Calculated properties

Compound; Symmetry; Method; Remark; Result
TiWMoAl; F-43m; DFT (PBEsol); -; "elastic constant C44 98.84 GPa; VRH Poisson's ratio 0.401"
Nb2PtAl3; P6_3/mmc; PET-MAD-S 1.6 (machine-learned potential); -; "elastic constant C44 101.4 GPa; VRH Poisson's ratio 0.229; polycrystalline P-wave velocity 6.177 km/s; isotropic aggregate VS 3.660 km/s; elastic-constant Debye temperature TD 483.5 K"
Ga5Al3Se5S3; P3m1; PET-OMat-S+D3(BJ) (machine-learned potential); -; "elastic constant C44 9.61 GPa; VRH Poisson's ratio 0.235"
Nb2Ir2In; P4/mbm; PET-OMat-S (machine-learned potential); -; "elastic constant C44 81.98 GPa; VRH Poisson's ratio 0.367; polycrystalline P-wave velocity 4.598 km/s; isotropic aggregate VS 2.110 km/s; elastic-constant Debye temperature TD 270.9 K"
Pt2Ni3Cu; P4/mmm; MACE-MPA-0 (machine-learned potential); -; "elastic constant C44 112.9 GPa; VRH Poisson's ratio 0.316; polycrystalline P-wave velocity 4.788 km/s; isotropic aggregate VS 2.481 km/s; elastic-constant Debye temperature TD 353.4 K"
Mg2Pd3Sn2; R3m; PET-OMat-S (machine-learned potential); -; "elastic constant C44 33.09 GPa; VRH Poisson's ratio 0.326; polycrystalline P-wave velocity 4.235 km/s; isotropic aggregate VS 2.152 km/s; elastic-constant Debye temperature TD 269.1 K"
AgCd2AlO4; I-42m; MACE-MPA-0 (machine-learned potential); -; "elastic constant C44 33.14 GPa; VRH Poisson's ratio 0.385; polycrystalline P-wave velocity 4.639 km/s; isotropic aggregate VS 2.004 km/s; elastic-constant Debye temperature TD 273.4 K"
ScPt3Al2; P63/mmc; PET-MAD-S 1.6 (machine-learned potential); -; "elastic constant C44 74.21 GPa; VRH Poisson's ratio 0.287; polycrystalline P-wave velocity 4.690 km/s; isotropic aggregate VS 2.563 km/s; elastic-constant Debye temperature TD 337.7 K"
TiNiSi2; P4/nmm; PET-OMat-S (machine-learned potential); -; "elastic constant C44 115.6 GPa; VRH Poisson's ratio 0.221; polycrystalline P-wave velocity 7.182 km/s; isotropic aggregate VS 4.301 km/s; elastic-constant Debye temperature TD 597.1 K"
RuCo6; R-3m; r2SCAN meta-GGA; doubtful; "elastic constant C44 94.21 GPa; VRH Poisson's ratio 0.284"
In2Ga2AsSb3; P3m1; MACE-MPA-0 (machine-learned potential); -; "elastic constant C44 19.04 GPa; VRH Poisson's ratio 0.297; Vickers hardness (empirical model) 3.243 GPa; polycrystalline P-wave velocity 3.733 km/s; isotropic aggregate VS 2.007 km/s; elastic-constant Debye temperature TD 211.2 K"
Ni6SnTeSe; I4mm; MACE-MPA-0 (machine-learned potential); -; "elastic constant C44 47.83 GPa; VRH Poisson's ratio 0.326; polycrystalline P-wave velocity 4.455 km/s; isotropic aggregate VS 2.265 km/s; elastic-constant Debye temperature TD 308.6 K"
Co2Ni2InSb; P-6m2; r2SCAN meta-GGA; "not the ground state; doubtful"; "elastic constant C44 31.05 GPa; VRH Poisson's ratio 0.350; polycrystalline P-wave velocity 4.700 km/s; isotropic aggregate VS 2.256 km/s; elastic-constant Debye temperature TD 314.4 K"
MnFeCo2; P4/mmm; PET-OMat-S (machine-learned potential); -; "elastic constant C44 115.4 GPa; VRH Poisson's ratio 0.262"
ZrIn2Al; I4/mmm; PET-OMat-S (machine-learned potential); -; "elastic constant C44 57.09 GPa; VRH Poisson's ratio 0.216; polycrystalline P-wave velocity 4.847 km/s; isotropic aggregate VS 2.916 km/s; elastic-constant Debye temperature TD 347.9 K"
Sr2PAt; R-3m; DFT (PBEsol); -; "elastic constant C44 18.45 GPa; VRH Poisson's ratio 0.249; polycrystalline P-wave velocity 3.346 km/s; isotropic aggregate VS 1.935 km/s; elastic-constant Debye temperature TD 196.3 K"
CdZnS2; I-42d; DFT (PBEsol); -; "elastic constant C44 35.59 GPa; VRH Poisson's ratio 0.341; polycrystalline P-wave velocity 4.730 km/s; isotropic aggregate VS 2.323 km/s; elastic-constant Debye temperature TD 277.9 K"
TaW2Mo2Si10; I4/mmm; SevenNet-0 (machine-learned potential); -; "elastic constant C44 55.69 GPa; VRH Poisson's ratio 0.356"
L12 CrCo3; -; DFT (PBEsol); doubtful; "elastic constant C44 219.1 GPa; max. atomic spin moment ms 1.177 Bohr magnetons; VRH Poisson's ratio 0.169"
Sc4Pt2AgZn; R-3m; SevenNet-0 (machine-learned potential); -; "elastic constant C44 20.63 GPa; VRH Poisson's ratio 0.407; polycrystalline P-wave velocity 3.969 km/s; isotropic aggregate VS 1.569 km/s; elastic-constant Debye temperature TD 199.2 K"
NiTeS2; R-3m; DFT (PBEsol); -; elastic constant C44 -0.32 GPa
Sc4WRu5; P4/mmm; SevenNet-l3i5 (machine-learned potential); -; "elastic constant C44 38.15 GPa; VRH Poisson's ratio 0.367; polycrystalline P-wave velocity 4.998 km/s; isotropic aggregate VS 2.288 km/s; elastic-constant Debye temperature TD 303.1 K"
CsMo3Te3; P6_3/m; DFT (PBEsol); -; "elastic constant C44 12.99 GPa; VRH Poisson's ratio 0.260; polycrystalline P-wave velocity 2.687 km/s; isotropic aggregate VS 1.530 km/s; elastic-constant Debye temperature TD 165.2 K"
Y5Sc3As8; R-3m; r2SCAN meta-GGA; -; "elastic constant C44 68.25 GPa; VRH Poisson's ratio 0.223; polycrystalline P-wave velocity 5.519 km/s; isotropic aggregate VS 3.297 km/s; elastic-constant Debye temperature TD 381.0 K"